DFT results

We ran HSE on Zr6CuP2 (P-62m) and found that its average DOS within approximately ±0.2 eV of the Fermi level is 0.671 states/eV per atom, its shear modulus (VRH average) is 78.37 GPa, its VRH Young's modulus is 197.2 GPa, its elastic stiffness constant C11 is 239.9 GPa, its elastic stiffness constant C12 is 88.15 GPa and its elastic stiffness constant C13 is 91.16 GPa.
We ran AM05 on SrHfPb2O6 (F-43m, No. 216) and found that its me* is 0.36 m_e.
We ran r²SCAN on Mg4ZnS5 (R3m) (-0.75% uniaxial strain along [11-20]) and found that its average volume per atom is 21.9 Å³/atom.
We ran EV93 on ordered NaAlAs0.75P0.25 (P1, No. 1) (on the lattice of Na4In4As3P) and found that its calculated energy gap is 0.36 eV.
When ordered Cd0.125Hg0.875S0.625Se0.375 (P3m1, No. 156) is calculated with Stillinger-Weber (force field), the elastic stiffness constant C44 is 21.05 GPa, the Poisson's ratio from the Hill-averaged bulk and shear moduli is 0.328, the polycrystalline longitudinal sound velocity is 3.486 km s⁻¹, the transverse sound velocity vt of the polycrystalline aggregate is 1.763 km s⁻¹ and the Debye temperature from elastic constants is 198.2 K.
When NbMo3SSe7 (Pm, No. 6) is calculated with r2SCAN+D3(BJ), the E_f is -0.84 eV atom⁻¹.
We ran vdW-DF-C09 on PbTe (Cmcm) and found that its me* is 0.19 m_e. Measurements on PbTe (halite, Fm-3m) find an electron mass of 0.21 m_e (density-of-states).
We ran r2SCAN+rVV10 on Sn5Ge3O8 (P4mm) (P4mm order with 17% unlike pairs) and found that its average volume per atom is 15.9 Å³/atom.